With rev-vdW-DF2, we obtain for PdAgTe4 (P-3m1, no. 164) an energy above the convex hull of competing phases of 25 meV/atom and an electronic density of states at the Fermi level N(E_F) of 0.69 per eV per atom.
Calculations on Rh5Bi8 (P-1) with r2SCAN+rVV10 yield an energy above the convex hull of competing phases of 35 meV/atom and an electronic density of states at the Fermi level N(E_F) of 0.52 per eV per atom.